DFT results

When NaAg3ZrSe3S in R3m is calculated with MACE-MPA-0 (machine-learned potential), the compression modulus is 30 GPa.